Calculated properties

Formula  Space group  lab value  Theory  Result
monoclinic Cs2CdTiSe4  C2/c, No. 15  -  r2SCAN  theoretical density 4.37 g/cc; energy above the convex hull of competing phases 34 meV atom⁻¹; cohesion energy 3.46 eV atom⁻¹
hexagonal SrBe3O4  P-62c, No. 190  -  r2SCAN, of the electrons alone, at long wavelengths  birefringence 0.015; refr. index 1.726
monoclinic calcium chlorite  C2/m, No. 12  -  r2SCAN  net magnetization 0.00 μB per atom
ZnCl2  P3121  ZnCl2 (tetragonal): density 2.91 g/cm³ (298 K)  PBEsol  theoretical density 2.95 g/cc